DFT results

Formula & Space group & Case & Theory & V/N [Å3/atom] \\
\hline
Cd5Hg2S6Se & Imm2 & -1% uniaxial strain along [100] & Stillinger-Weber (force field) & 25.2 \\